DFT results

compound; space group; case; theory; remark; donor level (0/+) above Ev [eV]; donor level (0/+) below Ec [eV]; acceptor level (-/0) above Ev [eV]; acceptor level (-/0) below Ec [eV]
Si2ON2; Cmc21; interstitial Mo; r²SCAN with HSE06 band edges; "a lower state may be missing; less sure for a partly filled d or f shell; the host's gap may be too narrow"; 4.00; 2.62; 4.25; 2.37